First-principles data

orthorhombic Co2Ni2HfZrSi4 [C222]; GGA-PBE (remark: doubtful: it includes the strain energy of another functional's geometry); mixing energy relative to Co4HfZrSi4 and Ni4HfZrSi4 in the Cmmm structure: 21.49 meV/atom